Calculated properties

formula, space group, case, theory, remark, result
monoclinic Mn2CoNi, "C2/m, No. 12", -, LDA, doubtful: it includes the strain energy of another functional's geometry, mixing enthalpy with respect to Pmma MnCo and Pmma MnNi 23.27 meV atom⁻¹
CoPTe, Pmn21, -, PET-OMat-S (machine-learned potential), without LO-TO splitting, highest phonon wavenumber at q = 0 (without LO–TO splitting) 355 1/cm
orthorhombic La3Ir4P4, "Immm, No. 71", "neutral interstitial La (La(i)), supercell size: 33 atoms", PBEsol, -, mean density of states in a window of roughly ±0.4 eV centred on E_F 0.461 states/eV per atom
rhombohedral RhBiS2, "R-3m, No. 166", "neutral antisite Rh on the Bi sublattice (RhBi), 28-atom host supercell, chemical potentials taken from the elemental phases", PBEsol, -, formation enthalpy 0.35 eV